Q: What does PET-MAD-S 1.6 (machine-learned potential) give for the hafnium zirconium nitride HfZrN2 [#12]?
A: The volume per atom is 12 Å3/atom.

Q: What does DFT (PBE) give for the tantalum tungsten molybdenum phosphide TaW2MoP4 [#25] (+3% uniaxial strain along [100])?
A: The volume per atom is 15 Å3/atom.